Calculated properties

crystal	space group	functional	result
BaNb2F11	Ibam	r²SCAN	logarithmic volume derivative of the magnetic moment 0.02; inverse volume compressibility 52.9 GPa
C13H14BN3O	P1	r2SCAN+rVV10	avg. Bader vol. (C) 10.5 Å³; avg. Bader vol. (H) 6.4 Å³; avg. Bader vol. (B) 1.6 Å³; avg. Bader vol. (O) 15.3 Å³; avg. Bader vol. (N) 19.0 Å³
C8H3BrO4Zn	P21/c	r2SCAN+rVV10 shifted to the HSE06 gap	zero-frequency electronic refractive index 1.83; optical permittivity ε_opt 3.36; refractive index at a wavelength of 589 nm 1.89; Δn(λ → ∞) 0.328; birefringence Δn at 589 nm 0.376; Abbe number Vd 19
LaNiZn	C2/m	r²SCAN	stiffness matrix element C11 80.0 GPa; stiffness matrix element C12 54.2 GPa; stiffness matrix element C13 32.8 GPa; stiffness matrix element C22 115 GPa; stiffness matrix element C23 47.3 GPa; stiffness matrix element C33 103 GPa
quadruple perovskite YMn3Al4O12	-	r2SCAN+U	separation of the two highest valence bands in the VBM spin channel 0.00 eV
MoNi12Al3	P4/mmm	r²SCAN	volume 11.1 Å^3/atom
LaRuZn4	Cmmm	r²SCAN	Fermi-level DOS projected onto La 5d orbitals (per eV per La atom) 0.59; Fermi-level DOS projected onto La 4f orbitals (per eV per La atom) 0.17; Fermi-level DOS projected onto Ru 4d orbitals (per eV per Ru atom) 0.83; Fermi-level DOS projected onto Zn 3d orbitals (per eV per Zn atom) 0.006
Fr2HgF5	P4/mmm	r²SCAN	calculated band gap 0.47 eV
C6H7N3O2	P21/c	r2SCAN+rVV10	energy separation ΔE to the next valence band 0.00 eV
In2RuI8	C2/m	r2SCAN+rVV10 shifted to the HSE06 gap	zero-frequency electronic refractive index 2.32; optical permittivity ε_opt 5.39; refractive index at a wavelength of 589 nm 2.56; Δn(λ → ∞) 0.326; birefringence Δn at 589 nm 0.514; lowest photon energy with direct absorption coefficient α_dir ≥ 1 μm⁻¹ 2.31 eV
Ca2As2O7	P-1	r²SCAN	K0 91 GPa
Nb4GeC2	Cmcm	r²SCAN	electric field gradient Vzz at Ge -3.07 ×10²¹ V/m²; Ge-site field-gradient asymmetry parameter 1; unsigned quadrupole coupling constant (QCC) of Ge 14.5 MHz; highest NQR transition frequency for Ge 2.21 MHz; electric field gradient Vzz at C -0.78 ×10²¹ V/m²; C-site field-gradient asymmetry parameter 0.01
LuOs2Al10	Cmcm	r²SCAN	CIE 1976 lightness 80; a* value -1; CIELAB b* 0.00; CIELAB chroma 1
Ba2Ca3Sn4	P21/c	r²SCAN	ħω_p 1.15 eV; root mean square (RMS) electron velocity on the Fermi surface 1.38 ×10⁵ m/s; ρ0λ product 57.8 ×10⁻¹⁶ Ω m²; ωp,min 0.98 eV; largest principal plasma frequency 1.31 eV; product of resistivity and electron mean free path along the most favourable axis 49.9 ×10⁻¹⁶ Ω m²
La5As4Se	Immm	r2SCAN+rVV10	occupied As 4p band centre relative to EF -2.30 eV; Se 4p electron count per atom (filled states) 4.5; occupied Se 4p band centre relative to EF -4.05 eV
C19H14Cl2N2O	P-1	r2SCAN+rVV10 shifted to the HSE06 gap	n (λ = 589 nm, E at 41° to b) 1.69; refractive index n for 589 nm light polarised at 47° to the c axis 2.09; n(589 nm) at 31° from the a axis 2.43
ReSbO2F8	P21/c	r2SCAN+rVV10	energy separation ΔE to the next valence band 0.00 eV
BiNiSbO6	P42nm	r2SCAN+U	mh (∥ ab) 16 m0; c-axis hole effective mass 4.8 m0
Sc4GeSiC	Cmcm	r²SCAN	reflection dip wavelength λ_dip 400 nm; R at the reflectance dip 39 %
KCu2H3	Cmcm	r²SCAN	c-axis hole effective mass 0.54 m0; hole eff. mass (a direction) 2.9 m0; m*h,b 5.2 m0
C7H6ClN5Zn	Cc	r2SCAN+rVV10 shifted to the HSE06 gap	lowest photon energy with direct absorption coefficient α_dir ≥ 1 μm⁻¹ 4.56 eV; calculated absorption edge offset above Eg 0.00 eV; lowest photon energy with direct absorption coefficient α_dir ≥ 10 μm⁻¹ 4.98 eV; 589 nm absorption coefficient due to k-conserving transitions 0.00 per μm; maximum theoretical PV efficiency for a 0.5-micrometer-thick absorber (direct absorption only) 0.0 %
Ba2Ag5In5	Pmmm	r²SCAN	avg. Bader charge (Ba) 1.22 e; avg. Bader charge (Ag) -0.45 e; avg. Bader charge (In) -0.03 e
CsSO3F	P21/c	r²SCAN	distance to the convex hull 0.0 meV atom⁻¹; atomisation energy per atom 4.17 eV per atom; volumetric mass density 3.43 g/cm3
Sc3Zr2N4	C2/m	r²SCAN	avg. Bader vol. (Sc) 9.5 Å³; avg. Bader vol. (Zr) 17.0 Å³; avg. Bader vol. (N) 13.7 Å³